Calculated properties

orthorhombic V<sub>13</sub>Mo<sub>3</sub> (Amm2, no. 38), neutral Vac<sub>Mo</sub> (next to 3 Mo and 11 V), 32 atoms per supercell
functional: WC
average DOS within approximately ±0.4 eV of the Fermi level: 1.350 states/eV per atom

Ba2CdAsBi (Cmc21)
functional: TASK
electron band mass: 0.20 mₑ